At the Stillinger-Weber (force field) level, ordered ZnS₀.₅Se₀.₅ (I4̄2m) shows a V/N of 21.4 Å³/atom.
According to LDA, Sn2Si3Ge5 (Imm2) has a V/N of 23.0 Å³/atom.